Formula  Space group  Case  Method  Remark  Result  lab value
B1 barium selenide  -  (110) face, slab thickness = 14.1 Å  HSE06@PBE  -  ionization potential 4.50 eV  BaSe (cubic, Fm-3m): ionisation energy = 4.7 eV (298 K, photoelectric threshold)
Co₂PAs  Pmn2₁, No. 31  (010) face, slab thickness = 15.6 Å  PBEsol  -  density of states within about 0.2 eV of the Fermi level 0.640 states/eV per atom  -
Ca2Mg4AsBi3  P3m1  -  revTPSS  -  computed widest gap near the Fermi level 0.624 eV; computed gap between filled and empty levels 0.624 eV  -
TiWCP  R3m  (11-20) surface, 4.7 Å film  PET-OMat-S (machine-learned potential)  -  surface energy 1.90 J/m2  -
beta-silicon nitride  P6₃/m, No. 176  (0001) face, slab thickness = 5.8 Å  PBE  -  ionization potential 6.19 eV  -
1T-HfS2  P-3m1  sheet, 2 layers  optB86b-vdW  -  computed smallest direct gap 1.994 eV  -
PtSeTe  P3m1, No. 156  neutral tellurium vacancy, 27 atoms/cell  vdW-DF-C09  doubtful  density of states within about 0.4 eV of the Fermi level 0.414 states/eV per atom  -
GeCu₂O₄  I4̄2m, No. 121  -  PBE  -  formation energy -0.87 eV/atom  -